Calculated properties

* angelellite (Fe4As2O11), point defect Mn_Fe (site 2 of 2), 1/8 substitution: GW (G0W0@r2SCAN) (remark: not the ground state) calculated widest gap near the Fermi level 2.524 eV, calculated gap between filled and empty levels 2.524 eV
* Sc2H2ClBr3 (space group P3m1), neutral H vacancy (site 2 of 2), 32-atom cell: DD-r2SCANH calculated widest gap near the Fermi level 2.217 eV, calculated gap between filled and empty levels 1.776 eV, net spin moment of the cell 1 μB, largest spin moment on one atom 0.140 μB